Fe1 K2 O7 P2 (space group #113) was studied in r²SCAN+U, where its rms displacement at 298 K (O, c) equals 0.118 Å and its rms displacement at 298 K (O, perpendicular to c) equals 0.129 Å. Within r2SCAN, Al1 O6 Sc1 Te1 (space group #163) is found to have a rms displacement at 298 K (O, c) of 0.070 Å and a rms displacement at 298 K (O, perpendicular to c) of 0.066 Å. Within r2SCAN, N1 Y5 (space group #166) is found to have a rms displacement at 298 K (Y, c) of 0.095 Å, a rms displacement at 298 K (Y, perpendicular to c) of 0.093 Å, a rms displacement at 298 K (N, c) of 0.102 Å and a rms displacement at 298 K (N, perpendicular to c) of 0.086 Å. Within r2SCAN, O6 Pt1 Sb1 Sr1 (space group #149) is found to have a rms displacement at 298 K (Sr, c) of 0.080 Å, a rms displacement at 298 K (Sr, perpendicular to c) of 0.096 Å, a rms displacement at 298 K (Pt, c) of 0.078 Å, a rms displacement at 298 K (Pt, perpendicular to c) of 0.065 Å, a rms displacement at 298 K (Sb, c) of 0.084 Å and a rms displacement at 298 K (Sb, perpendicular to c) of 0.069 Å. Within r2SCAN, Ca2 In1 N1 (space group #63) is found to have a rms displacement at 298 K (N, a) of 0.083 Å, a rms displacement at 298 K (N, b) of 0.093 Å and a rms displacement at 298 K (N, c) of 0.096 Å. Within r²SCAN+rVV10, Ag1 Ba1 Bi1 Se3 (space group #11) is found to have a rms displacement at 298 K (Bi, a) of 0.117 Å, a rms displacement at 298 K (Bi, b) of 0.109 Å, a rms displacement at 298 K (Bi, c) of 0.122 Å, a rms displacement at 298 K (Se, a) of 0.119 Å, a rms displacement at 298 K (Se, b) of 0.102 Å and a rms displacement at 298 K (Se, c) of 0.109 Å. Within r²SCAN+U, Ba3 Ni1 O9 Ru2 (space group #194) is found to have a rms displacement at 298 K (Ba, c) of 0.087 Å, a rms displacement at 298 K (Ba, perpendicular to c) of 0.079 Å, a rms displacement at 298 K (Ni, c) of 0.067 Å, a rms displacement at 298 K (Ni, perpendicular to c) of 0.068 Å, a rms displacement at 298 K (Ru, c) of 0.059 Å and a rms displacement at 298 K (Ru, perpendicular to c) of 0.059 Å. Mg1 O4 W1 (space group #60) was studied in r2SCAN, where its rms displacement at 298 K (Mg, a) equals 0.084 Å, its rms displacement at 298 K (Mg, b) equals 0.082 Å, its rms displacement at 298 K (Mg, c) equals 0.072 Å, its rms displacement at 298 K (W, a) equals 0.058 Å, its rms displacement at 298 K (W, b) equals 0.058 Å and its rms displacement at 298 K (W, c) equals 0.054 Å. Fe1 O7 Ru1 Y2 (space group #74) was studied in r²SCAN+U, where its rms displacement at 298 K (Ru, a) equals 0.052 Å, its rms displacement at 298 K (Ru, b) equals 0.058 Å, its rms displacement at 298 K (Ru, c) equals 0.053 Å, its rms displacement at 298 K (O, a) equals 0.075 Å, its rms displacement at 298 K (O, b) equals 0.075 Å and its rms displacement at 298 K (O, c) equals 0.074 Å. Within r²SCAN+rVV10, Br2 Yb1 (space group #61) is found to have a rms displacement at 298 K (Yb, a) of 0.122 Å, a rms displacement at 298 K (Yb, b) of 0.121 Å, a rms displacement at 298 K (Yb, c) of 0.112 Å, a rms displacement at 298 K (Br, a) of 0.130 Å, a rms displacement at 298 K (Br, b) of 0.128 Å and a rms displacement at 298 K (Br, c) of 0.121 Å. Ge1 In1 Nb1 O6 (space group #102) was studied in r2SCAN, where its rms displacement at 298 K (In, c) equals 0.054 Å, its rms displacement at 298 K (In, perpendicular to c) equals 0.068 Å, its rms displacement at 298 K (Ge, c) equals 0.052 Å, its rms displacement at 298 K (Ge, perpendicular to c) equals 0.060 Å, its rms displacement at 298 K (Nb, c) equals 0.050 Å and its rms displacement at 298 K (Nb, perpendicular to c) equals 0.061 Å. Cu1 La1 P2 Zn1 (space group #156) was studied in r2SCAN, where its rms displacement at 298 K (P, c) equals 0.078 Å and its rms displacement at 298 K (P, perpendicular to c) equals 0.082 Å. Within r²SCAN+rVV10, Cs2 Gd6 N2 Te7 (space group #12) is found to have a rms displacement at 298 K (N, a) of 0.094 Å, a rms displacement at 298 K (N, b) of 0.101 Å, a rms displacement at 298 K (N, c) of 0.092 Å, a rms displacement at 298 K (Te, a) of 0.118 Å, a rms displacement at 298 K (Te, b) of 0.101 Å and a rms displacement at 298 K (Te, c) of 0.122 Å. Within r2SCAN, Ca2 Mg1 Mn1 Se4 (space group #10) is found to have a rms displacement at 298 K (Ca, a) of 0.100 Å, a rms displacement at 298 K (Ca, b) of 0.094 Å, a rms displacement at 298 K (Ca, c) of 0.095 Å, a rms displacement at 298 K (Mg, a) of 0.111 Å, a rms displacement at 298 K (Mg, b) of 0.111 Å and a rms displacement at 298 K (Mg, c) of 0.113 Å. Within r2SCAN, Cs2 Li1 O4 V1 (space group #36) is found to have a rms displacement at 298 K (Cs, a) of 0.129 Å, a rms displacement at 298 K (Cs, b) of 0.147 Å, a rms displacement at 298 K (Cs, c) of 0.144 Å, a rms displacement at 298 K (Li, a) of 0.122 Å, a rms displacement at 298 K (Li, b) of 0.146 Å and a rms displacement at 298 K (Li, c) of 0.129 Å. Al1 In2 S6 Y1 (space group #15) was studied in r²SCAN+rVV10, where its rms displacement at 298 K (Y, a) equals 0.155 Å, its rms displacement at 298 K (Y, b) equals 0.105 Å, its rms displacement at 298 K (Y, c) equals 0.098 Å, its rms displacement at 298 K (In, a) equals 0.124 Å, its rms displacement at 298 K (In, b) equals 0.110 Å and its rms displacement at 298 K (In, c) equals 0.120 Å.